DFT results

AlH2(hfac) adsorbed on Rh(111) (hfac: hexafluoroacetylacetonate) was studied in r2SCAN+rVV10//rev-vdW-DF2 (remark: the same calculation in rev-vdW-DF2 missed its lab check; some starts fell apart, so it may be short-lived; the slab's lower magnetic state isn't used), where its adsorption energy (negative if bound) equals -3.94 eV and its formation energy (against Al(s), H2O(g), CH4(g), HF(g) and H2(g)) equals 5.65 eV.